DFT results

With one-shot HSE06 on r²SCAN+rVV10 orbitals and geometries, we obtain for a slab model of the tetragonal HfO₂ (101) surface (P42/nmc, free-standing, 6 cation layers) (hkl for a 3.6 × 3.6 × 5.2 Å cell, adsorbate-free, 1 Hf → Ca substitution + 1 O vacancy per 45 Å² cell, Ca in cation layer 2 (surface = 1)) (remark: the same calculation in r2SCAN+rVV10 missed its lab check; the doped film is only metastable; the doped film is only metastable with the dopants in the middle) a segregation energy from the film's middle (negative if favorable) of -0.836 eV per Ca.
Calculations on an unsupported (100) nanosheet of 7 cation layers taken from cubic rock-salt MgO (Fm-3m) (3×3 cell, bare, doped with 1 Ca for Mg per 79 Å² cell, dopants in the outermost cation layer) with r²SCAN+rVV10 (remark: this method missed its lab check) yield a segregation energy from the film's middle (negative if favorable) of -1.107 eV per Ca.